r2SCAN meta-GGA gives neutral interstitial Pb in PbSnSSe (space group P2/m, monoclinic) (vs. pure elements, 32 atoms/cell) a defect formation energy of 2.30 eV.
DFT (PBEsol) predicts that a neutral Mo-on-S antisite (next to 1 Re and 2 Ta) in a sheet of TaMoReS6 (27-atom cell, from the pure elements) has a defect formation energy of 5.77 eV.
DFT (PBEsol) predicts that neutral interstitial O in MgLa2FeO6 (space group R-3, rhombohedral) (vs. pure elements, 40 atoms/cell) has a defect formation energy of 1.82 eV.
AM05 predicts that a neutral Ca interstitial in α-CaB2H8 (space group Fddd) (44-atom cell, from the pure elements) (remark: doubtful: it includes the strain energy of another functional's geometry) has a defect formation energy of 1.18 eV.
r2SCAN meta-GGA predicts that a neutral Se vacancy (next to 6 Sn) in InSn3Se4 (space group P4/mmm, tetragonal) (vs. pure elements, 32 atoms/cell) has a defect formation energy of 2.16 eV.
DFT (PBEsol) predicts that a neutral In-on-Al antisite (site 2 of 2) in ScIn2Al2N5 (space group Cm) (30-atom cell, from the pure elements) has a defect formation energy of 2.94 eV.
SevenNet-0 (machine-learned potential) predicts that a neutral Al vacancy in UPd2Al3 (space group P6/mmm, hexagonal) (vs. pure elements, 36 atoms/cell) (remark: not the ground state) has a defect formation energy of 1.53 eV.
MACE-MPA-0 (machine-learned potential) predicts that neutral antisite Sr on the Sb sublattice in SrAu4Sb (space group F-43m, cubic) (vs. pure elements, 24 atoms/cell) has a defect formation energy of -1.35 eV.
MS-PBEl gives a neutral Ag vacancy in Ca5Ag (space group C2/m, monoclinic) (36-site supercell, μ_Ca at the Ca-rich limit) (remark: doubtful: it includes the strain energy of another functional's geometry) a defect formation energy of 0.40 eV.
HSE06 hybrid DFT predicts that neutral antisite Ga on the In sublattice (site 1 of 2) in In2GaAl3Sb6 (space group Pm, monoclinic) (vs. pure elements, 24 atoms/cell) (remark: doubtful: it includes the strain energy of another functional's geometry) has a defect formation energy of -0.02 eV.
HSE06 hybrid DFT predicts that a neutral Ti vacancy in Hf3NbTi2C6 (space group C2/m, monoclinic) (vs. pure elements, 24 atoms/cell) (remark: doubtful: it includes the strain energy of another functional's geometry) has a defect formation energy of 9.95 eV.
optB88-vdW gives a neutral Ru vacancy in Zr6RuIn (space group R-3, rhombohedral) (vs. pure elements, 32 atoms/cell) (remark: doubtful: it includes the strain energy of another functional's geometry) a defect formation energy of 2.79 eV.